Simulation summary

| crystal | case | theory | remark | BDE at 298 K [kJ mol⁻¹] | reaction entropy ΔSr (298 K, 1 bar) [J/(mol K)] |
|---|---|---|---|---|---|
| gas-phase reaction In(acac)3 → In(acac)2 + acac | acac: acetylacetonato | PBE0-D3(BJ) | not checked against measurements | 357.3 | 230 |